Simulation summary

Pt2NiAgCu8 intermetallic in P2/m, monoclinic by r2SCAN → average DOS within approximately ±0.4 eV of the Fermi level 0.535 states/eV per atom
lithium scandium palladium germanide LiScPdGe in F-43m, cubic by PET-OMat-S (machine-learned potential) → K_0 100 GPa
ScAu3 in Pmmn, (001) surface, 5.0 Å film by LDA (VWN) (remark: doubtful) → average DOS within approximately ±0.2 eV of the Fermi level 0.519 states/eV per atom
LaSn intermetallic in P21/m, monoclinic by HSE06 → Debye temperature (elastic) 244.7 K